Calculated properties

When a Te_Se center in AgGa2LiSe4 (No. 82) (substituted fraction x = 1/20) is calculated with r²SCAN+D3(BJ), the substitution energy is 0.6 eV.

We ran DFT-PBEsol on a Pd_Au center (next to 2 Al, 7 Au and 1 Sr) in Al2Au10Sr (No. 2) (substituted fraction x = 1/20) and found that its substitution energy is -0.4 eV.

When Pb substituting for In (6-fold site) in In3Bi3S8 (R-3m) (1 in 6) is calculated with PET-OMAD-S (machine-learned potential), the substitution energy is -0.1 eV.

We ran MACE-MPA-0 (machine-learned potential) on Pb substituting for Ag in Cs2AgBiCl6 double perovskite (Fm-3m) (1 in 4) and found that its substitution energy is -0.9 eV.

We ran TM on a Se_S center (site 1 of 3) in wurtz-stannite Ag2CdS4Si (substituted fraction x = 1/16) (remark: doubtful: it includes the strain energy of another functional's geometry) and found that its substitution energy is 0.4 eV.

We ran r²SCAN+D3(BJ)-ATM on Ag substituting for Pd in PdF4 (I41md) (1 in 8) and found that its substitution energy is 2.4 eV.

When As substituting for S (site 2 of 7) in TiSn3S7Te (P3m1) (1 in 21) is calculated with MS-B86bl (remark: doubtful: it includes the strain energy of another functional's geometry), the substitution energy is 1.8 eV.

We ran DFT (r2SCAN) on a Pb_Ga center (site 2 of 4) in Al2Ga4P3Sb3 (No. 156) (substituted fraction x = 1/12) (remark: doubtful) and found that its substitution energy is 1.8 eV.